With DD-PBE0 on HSE06 geometries, we obtain for F on N's site next to a vacancy of Ga in wurtzite GaN (space group P63mc) (charge +1, spin 1, about Cs symmetry, nucleus: Ga with 4 N at 1.93 to 1.95 Å, 1.93 Å from the atom with the most spin, mean of 2 alike) (remark: the ground state is unsure) a nuclear quadrupole coupling constant (NQCC) of gallium-69 of 11.3 MHz and a site spin magnetisation (Voronoi-cell integration) of -0.005 electrons.
Calculations on Ge on Ga's site next to a vacancy of Ga in β-Ga2O3 (space group C2/m) (charge -1, spin 1/2, on the Ga site with 4 O at a mean 1.84 Å and the Ga site with 4 O at a mean 1.84 Å, about Cs symmetry, nucleus: Ga with 4 O at 1.83 to 1.87 Å, 4.14 Å from the atom with the most spin, mean of 2 alike) with DD-PBE0 on HSE06 geometries (remark: this charge is never the stable one; the sign means little, as η is near 1) yield a nuclear quadrupole coupling constant (NQCC) of gallium-69 of 16.2 MHz.
With DD-PBE0 on HSE06 geometries, we obtain for the Zn_{Ga} defect in indium gallium zinc oxide (space group No. 10) (Ga and Zn ordered in rows, charge 0, spin 1/2, about Cs symmetry, nucleus: Ga with 5 O at 1.88 to 2.00 Å, 1.94 Å from the atom with the most spin) a nuclear quadrupole coupling constant (NQCC) of gallium-69 of 23.4 MHz and a site spin magnetisation (Voronoi-cell integration) of -0.011 electrons.